DFT results

| formula | system | theory | remark | result |
|---|---|---|---|---|
| a-Ga-Zn-O (cation ratio Ga:Zn = 1:1) | O atom (bonded to 2 Ga and 1 Zn; 2.84 Å from the defect) at interstitial H (charge -1; as a hydroxyl; nearest metals Ga at 2.4 Å, Zn at 2.5 Å, Zn at 2.5 Å, Ga at 2.8 Å and Ga at 3.0 Å) | r2SCAN | not checked against measurements; a learned potential made the glass; metals trap two of the electrons; without the cell's charged background, about 0.2 eV higher per unit of positive charge; with the core hole its sign may differ | initial-state chemical shift of the O 1s binding energy from its mean in the defect-free film -0.27 eV; defect-induced initial-state shift in the O 1s binding energy of the same atom -0.04 eV |
| a-In-Zn-O (cation ratio In:Zn = 5:1) | O atom (bonded to 3 In; to 4 In without the defect; 2.84 Å from the defect) at an O vacancy holding one H (charge +1; as H on metal; the missing O was bonded to 2 In and 1 Zn; nearest metals Zn at 1.9 Å, In at 2.2 Å, In at 2.6 Å, Zn at 2.7 Å and In at 3.3 Å) | r2SCAN | not checked against measurements; a learned potential made the glass; includes a lasting rearrangement of the glass; without the cell's charged background, about 0.2 eV higher per unit of positive charge; with the core hole its sign may differ | initial-state chemical shift of the O 1s binding energy from its mean in the defect-free film -0.47 eV; defect-induced initial-state shift in the O 1s binding energy of the same atom -0.21 eV |
| amorphous In-Ga oxide (In:Ga = 1:1) | O atom (bonded to 3 In and 1 Ga; 2.71 Å from the defect) at an O vacancy holding one H (charge -1; as H on metal; the missing O was bonded to 1 In and 3 Ga; nearest metals In at 1.5 Å, Ga at 1.7 Å, Ga at 2.1 Å, Ga at 2.7 Å and Ga at 3.0 Å) | r2SCAN | not checked against measurements; a learned potential made the glass; metals trap two of the electrons, and in HSE06 such forms are almost never as stable as charge +1; includes a lasting rearrangement of the glass; without the cell's charged background, about 0.2 eV higher per unit of positive charge; with the core hole its sign may differ | initial-state chemical shift of the O 1s binding energy from its mean in the defect-free film 0.39 eV; defect-induced initial-state shift in the O 1s binding energy of the same atom 0.15 eV |
| a-In-Ga-O (cation ratio In:Ga = 1:5) | O atom (of a hydroxyl; neighbours Ga at 1.85 Å (which has 4 O), In at 2.12 Å (6 O); H at 1.019 Å; 1.02 Å from the defect) at interstitial H (charge +1; as a hydroxyl; nearest metals Ga at 2.4 Å, Ga at 2.5 Å, In at 2.5 Å, Ga at 2.7 Å and Ga at 3.3 Å) | r2SCAN | not checked against measurements; a learned potential made the glass; without the cell's charged background, about 0.2 eV higher per unit of positive charge; with the core hole its sign may differ | initial-state chemical shift of the O 1s binding energy from its mean in the defect-free film 0.22 eV; defect-induced initial-state shift in the O 1s binding energy of the same atom 0.50 eV |
| amorphous In-Ga-Zn oxide (In:Ga:Zn = 1:4:1) | O atom (bonded to 2 Ga and 1 Zn; 2.48 Å from the defect) at an O vacancy holding two H (charge 0; as two H on metals; the missing O was bonded to 2 Ga and 1 Zn; nearest metals Ga at 1.8 Å, Ga at 2.4 Å, Zn at 2.6 Å, Ga at 3.0 Å and Ga at 3.6 Å) | r2SCAN | not checked against measurements; a learned potential made the glass; includes a lasting rearrangement of the glass; with the core hole its sign may differ | initial-state chemical shift of the O 1s binding energy from its mean in the defect-free film 0.08 eV; defect-induced initial-state shift in the O 1s binding energy of the same atom -0.41 eV |
| a-In-Zn-O (cation ratio In:Zn = 1:5) | O atom (bonded to 2 In and 2 Zn; 3.08 Å from the defect) at an O vacancy holding one H (charge +1; as H on metal; the missing O was bonded to 2 In and 2 Zn; nearest metals Zn at 2.0 Å, In at 2.2 Å, Zn at 2.3 Å, In at 2.4 Å and In at 2.8 Å) | r2SCAN | not checked against measurements; a learned potential made the glass; without the cell's charged background, about 0.2 eV higher per unit of positive charge; with the core hole its sign may differ | initial-state chemical shift of the O 1s binding energy from its mean in the defect-free film 0.21 eV; defect-induced initial-state shift in the O 1s binding energy of the same atom 0.26 eV |
| amorphous In2O3 (a-In2O3) | O atom (neighbours In at 2.09 Å (which has 6 O), In at 2.12 Å (6 O), In at 2.16 Å (6 O), In at 2.26 Å (6 O)), pristine, quenched model 6 | r2SCAN | not checked against measurements; a learned potential made the glass | initial-state chemical shift of the O 1s binding energy from its mean in the defect-free film -0.17 eV |
| amorphous InGaZnO4 (cooled at 3 K/ps) | O atom (bonded to 1 In, 1 Ga and 1 Zn; 3.05 Å from the defect) at an O vacancy with one H 2.4 Å away (charge -1; as H on metal; the missing O was bonded to 2 Ga and 1 Zn; the metals nearest to the vacant site are Zn at 1.4 Å, Ga at 1.4 Å, Ga at 2.0 Å, Zn at 3.4 Å and Zn at 3.7 Å) | r2SCAN | not checked against measurements; a learned potential made the glass; it may ionize in a larger cell; metals trap two of the electrons, and in HSE06 such forms are almost never as stable as charge +1; without the cell's charged background, about 0.2 eV higher per unit of positive charge; with the core hole its sign may differ | initial-state chemical shift of the O 1s binding energy from its mean in the defect-free film -0.45 eV; defect-induced initial-state shift in the O 1s binding energy of the same atom -0.22 eV |
| non-crystalline In–Ga–Zn oxide with [In]:[Ga]:[Zn] = 1:1:2 | O atom (bonded to 1 Ga and 2 Zn; 2.93 Å from the defect) at an O vacancy (charge 0; the missing O was bonded to 1 Ga and 2 Zn; nearest metals Zn at 1.6 Å, Ga at 1.6 Å, Zn at 2.1 Å, Zn at 3.3 Å and Ga at 3.3 Å) | r2SCAN | not checked against measurements; a learned potential made the glass; includes a lasting rearrangement of the glass; with the core hole its sign may differ | initial-state chemical shift of the O 1s binding energy from its mean in the defect-free film -0.38 eV; defect-induced initial-state shift in the O 1s binding energy of the same atom -0.08 eV |
| non-crystalline In–Ga–Zn oxide with [In]:[Ga]:[Zn] = 3:2:1 | O atom (bonded to 4 In; 3.16 Å from the defect) at an O vacancy holding one H (charge +1; as H on metal; the missing O was bonded to 2 In and 1 Ga; nearest metals In at 1.9 Å, In at 2.1 Å, Ga at 2.7 Å, Ga at 3.1 Å and Ga at 3.4 Å) | r2SCAN | not checked against measurements; a learned potential made the glass; without the cell's charged background, about 0.2 eV higher per unit of positive charge; with the core hole its sign may differ | initial-state chemical shift of the O 1s binding energy from its mean in the defect-free film -0.04 eV; defect-induced initial-state shift in the O 1s binding energy of the same atom -0.02 eV |
| amorphous In-Zn oxide (In:Zn = 1:1) | O atom (bonded to 3 In and 1 Zn; 3.97 Å from the defect) at an O vacancy with one H 3.6 Å away (charge -1; as H on metal; the missing O was bonded to 1 In and 3 Zn; the metals nearest to the vacant site are In at 2.0 Å, Zn at 2.1 Å, In at 2.4 Å, In at 2.6 Å and Zn at 3.1 Å) | r2SCAN | not checked against measurements; a learned potential made the glass; it may ionize in a larger cell; metals trap two of the electrons, and in HSE06 such forms are almost never as stable as charge +1; without the cell's charged background, about 0.2 eV higher per unit of positive charge; with the core hole its sign may differ | initial-state chemical shift of the O 1s binding energy from its mean in the defect-free film 0.23 eV; defect-induced initial-state shift in the O 1s binding energy of the same atom -0.12 eV |
| non-crystalline In–Ga–Zn oxide with [In]:[Ga]:[Zn] = 4:2:3 | O atom (bonded to 1 In, 1 Ga and 1 Zn; 2.69 Å from the defect) at interstitial H (charge -1; as H on metal; nearest metals Zn at 1.6 Å, In at 2.0 Å, Zn at 2.7 Å, Zn at 2.8 Å and Zn at 3.1 Å) | r2SCAN | not checked against measurements; a learned potential made the glass; usually not the lowest form at this charge; includes a lasting rearrangement of the glass; without the cell's charged background, about 0.2 eV higher per unit of positive charge; with the core hole its sign may differ | initial-state chemical shift of the O 1s binding energy from its mean in the defect-free film -0.84 eV; defect-induced initial-state shift in the O 1s binding energy of the same atom -0.38 eV |
| amorphous In-Ga oxide (In:Ga = 2:1) | O atom (bonded to 4 In; 3.55 Å from the defect) at an O vacancy holding one H (charge +1; as H on metal; the missing O was bonded to 1 In and 2 Ga; nearest metals In at 1.6 Å, Ga at 1.9 Å, Ga at 3.2 Å, In at 3.2 Å and Ga at 3.3 Å) | r2SCAN | not checked against measurements; a learned potential made the glass; includes a lasting rearrangement of the glass; without the cell's charged background, about 0.2 eV higher per unit of positive charge; with the core hole its sign may differ | initial-state chemical shift of the O 1s binding energy from its mean in the defect-free film 0.34 eV; defect-induced initial-state shift in the O 1s binding energy of the same atom -0.06 eV |
| amorphous In-Ga-Zn oxide (In:Ga:Zn = 1:2:1) | O atom (bonded to 4 In; 2.85 Å from the defect) at an O vacancy holding one H (charge -1; as H on metal; the missing O was bonded to 2 In, 1 Ga and 1 Zn; nearest metals Zn at 1.9 Å, In at 2.3 Å, In at 2.3 Å, Ga at 2.5 Å and In at 3.4 Å) | r2SCAN | not checked against measurements; a learned potential made the glass; it may ionize in a larger cell; metals trap two of the electrons, and in HSE06 such forms are almost never as stable as charge +1; without the cell's charged background, about 0.2 eV higher per unit of positive charge; with the core hole its sign may differ | initial-state chemical shift of the O 1s binding energy from its mean in the defect-free film 0.11 eV; defect-induced initial-state shift in the O 1s binding energy of the same atom 0.10 eV |
| amorphous In-Ga-Zn oxide (In:Ga:Zn = 3:1:1) | O atom (bonded to 4 In; 3.22 Å from the defect) at interstitial H (charge -1; as a hydroxyl; nearest metals Zn at 2.5 Å, Ga at 2.7 Å, In at 2.7 Å, Zn at 2.7 Å and In at 2.9 Å) | r2SCAN | not checked against measurements; a learned potential made the glass; it may ionize in a larger cell; metals trap two of the electrons, and in HSE06 such forms are almost never as stable as charge +1; without the cell's charged background, about 0.2 eV higher per unit of positive charge; with the core hole its sign may differ | initial-state chemical shift of the O 1s binding energy from its mean in the defect-free film -0.17 eV; defect-induced initial-state shift in the O 1s binding energy of the same atom -0.29 eV |
| a-Ga-Zn-O (cation ratio Ga:Zn = 1:5) | O atom (bonded to 1 Ga and 2 Zn; 3.78 Å from the defect) at interstitial H (charge -1; as H on metal; nearest metals Zn at 1.6 Å, Zn at 1.7 Å, Zn at 2.7 Å, Zn at 2.9 Å and Zn at 3.0 Å) | r2SCAN | not checked against measurements; a learned potential made the glass; usually not the lowest form at this charge; includes a lasting rearrangement of the glass; without the cell's charged background, about 0.2 eV higher per unit of positive charge; with the core hole its sign may differ | initial-state chemical shift of the O 1s binding energy from its mean in the defect-free film -0.03 eV; defect-induced initial-state shift in the O 1s binding energy of the same atom 0.11 eV |
| a-Ga-Zn-O (cation ratio Ga:Zn = 5:1) | O atom (bonded to 2 Ga; to 3 Ga without the defect; 3.83 Å from the defect) at an O vacancy (charge +2; the missing O was bonded to 3 Ga; nearest metals Ga at 1.8 Å, Ga at 2.4 Å, Ga at 2.6 Å, Ga at 2.9 Å and Ga at 3.3 Å) | r2SCAN | not checked against measurements; a learned potential made the glass; includes a lasting rearrangement of the glass; without the cell's charged background, about 0.2 eV higher per unit of positive charge; with the core hole its sign may differ | initial-state chemical shift of the O 1s binding energy from its mean in the defect-free film -0.23 eV; defect-induced initial-state shift in the O 1s binding energy of the same atom -0.22 eV |
| amorphous Ga2O3 (a-Ga2O3) | O atom (bonded to 3 Ga; 2.55 Å from the defect) at interstitial H (charge +1; as a hydroxyl; nearest metals Ga at 2.4 Å, Ga at 2.7 Å, Ga at 3.1 Å, Ga at 3.3 Å and Ga at 3.3 Å) | r2SCAN | not checked against measurements; a learned potential made the glass; without the cell's charged background, about 0.2 eV higher per unit of positive charge; with the core hole its sign may differ | initial-state chemical shift of the O 1s binding energy from its mean in the defect-free film 0.09 eV; defect-induced initial-state shift in the O 1s binding energy of the same atom 0.21 eV |
| a-In-Ga-O (cation ratio In:Ga = 3:1) | O atom (bonded to 3 In and 1 Ga; 3.04 Å from the defect) at interstitial H (charge -1; as a hydroxyl; nearest metals Ga at 2.4 Å, In at 2.6 Å, In at 2.7 Å, In at 2.8 Å and In at 2.9 Å) | r2SCAN | not checked against measurements; a learned potential made the glass; metals trap two of the electrons, and in HSE06 such forms are almost never as stable as charge +1; includes a lasting rearrangement of the glass; without the cell's charged background, about 0.2 eV higher per unit of positive charge; with the core hole its sign may differ | initial-state chemical shift of the O 1s binding energy from its mean in the defect-free film 0.22 eV; defect-induced initial-state shift in the O 1s binding energy of the same atom 0.43 eV |
| amorphous In-Ga-Zn oxide (In:Ga:Zn = 10:1:1) | O atom (neighbours Ga at 1.88 Å (which has 4 O), In at 2.10 Å (6 O), In at 2.25 Å (5 O), Zn at 2.44 Å (5 O); 3.33 Å from the defect) at an O vacancy (charge +2; the missing O was bonded to 3 In and 1 Ga; nearest metals Ga at 2.0 Å, In at 2.3 Å, In at 2.4 Å, In at 2.9 Å and In at 3.5 Å) | r2SCAN | not checked against measurements; a learned potential made the glass; includes a lasting rearrangement of the glass; without the cell's charged background, about 0.2 eV higher per unit of positive charge; with the core hole its sign may differ | initial-state chemical shift of the O 1s binding energy from its mean in the defect-free film 0.21 eV; defect-induced initial-state shift in the O 1s binding energy of the same atom -0.46 eV |
| non-crystalline In–Ga–Zn oxide with [In]:[Ga]:[Zn] = 1:1:4 | O atom (bonded to 1 In, 1 Ga and 1 Zn; 3.57 Å from the defect) at an O vacancy (charge +2; the missing O was bonded to 1 In and 2 Zn; nearest metals Zn at 1.9 Å, Zn at 2.2 Å, Zn at 2.6 Å, In at 3.0 Å and In at 3.4 Å) | r2SCAN | not checked against measurements; a learned potential made the glass; without the cell's charged background, about 0.2 eV higher per unit of positive charge; with the core hole its sign may differ | initial-state chemical shift of the O 1s binding energy from its mean in the defect-free film -0.45 eV; defect-induced initial-state shift in the O 1s binding energy of the same atom -0.24 eV |
| a-In-Zn-O (cation ratio In:Zn = 1:2) | O atom (bonded to 1 In and 3 Zn; 2.90 Å from the defect) at an O vacancy with one H 4.2 Å away (charge -1; as H on metal; the missing O was bonded to 2 In and 2 Zn; the metals nearest to the vacant site are In at 1.6 Å, Zn at 2.0 Å, Zn at 2.5 Å, In at 3.1 Å and Zn at 3.3 Å) | r2SCAN | not checked against measurements; a learned potential made the glass; it may ionize in a larger cell; metals trap two of the electrons, and in HSE06 such forms are almost never as stable as charge +1; without the cell's charged background, about 0.2 eV higher per unit of positive charge; with the core hole its sign may differ | initial-state chemical shift of the O 1s binding energy from its mean in the defect-free film -0.39 eV; defect-induced initial-state shift in the O 1s binding energy of the same atom -0.04 eV |
| non-crystalline In–Ga–Zn oxide with [In]:[Ga]:[Zn] = 1:3:2 | O atom (bonded to 2 Ga and 2 Zn; 3.33 Å from the defect) at an O vacancy (charge 0; the missing O was bonded to 2 Ga and 2 Zn; nearest metals Zn at 1.5 Å, Ga at 1.5 Å, Zn at 2.3 Å, Ga at 2.3 Å and Ga at 3.5 Å) | r2SCAN | not checked against measurements; a learned potential made the glass; with the core hole its sign may differ | initial-state chemical shift of the O 1s binding energy from its mean in the defect-free film 0.16 eV; defect-induced initial-state shift in the O 1s binding energy of the same atom -0.24 eV |
| amorphous In-Ga-Zn oxide (In:Ga:Zn = 5:1:6) | O atom (bonded to 2 In and 2 Zn; 3.12 Å from the defect) at an O vacancy with one H 2.0 Å away (charge -1; as H on metal; the missing O was bonded to 1 In, 1 Ga and 1 Zn; the metals nearest to the vacant site are Zn at 1.6 Å, Ga at 1.7 Å, In at 2.3 Å, Zn at 3.4 Å and In at 3.4 Å) | r2SCAN | not checked against measurements; a learned potential made the glass; it may ionize in a larger cell; metals trap two of the electrons, and in HSE06 such forms are almost never as stable as charge +1; without the cell's charged background, about 0.2 eV higher per unit of positive charge; with the core hole its sign may differ | initial-state chemical shift of the O 1s binding energy from its mean in the defect-free film -0.04 eV; defect-induced initial-state shift in the O 1s binding energy of the same atom -0.22 eV |